Calculated properties

Bi3SbSeTe5 (Cm) / r2SCAN+rVV10 / harmonic average of the effective mass of holes over crystal directions: 0.145 m0
WSSe (R3m), sheet, 1 layer / DFT-LDA / harmonic average of the effective mass of holes over crystal directions: 0.477 m0
zinc blende MgTe / WC / harmonic average of the effective mass of holes over crystal directions: 0.402 m0
tetragonal PbCsI2Cl (P4/mmm) / r²SCAN / harmonic average of the effective mass of holes over crystal directions: 0.171 m0
alpha-GeS, freestanding sheet, layer count 4 / rev-vdW-DF2 (remark: doubtful) / harmonic average of the effective mass of holes over crystal directions: 2.231 m0
rhombohedral SnCdS2 (R3m), freestanding sheet, 1 monolayer / PBE+D3 / harmonic average of the effective mass of holes over crystal directions: 0.284 m0
monoclinic BiSbS3 (C2/m), freestanding sheet, 1 monolayer / PBE+D3(BJ) / harmonic average of the effective mass of holes over crystal directions: 0.602 m0
trigonal Al6P5N (P31m) / PBEsol+D3 / harmonic average of the effective mass of holes over crystal directions: 0.421 m0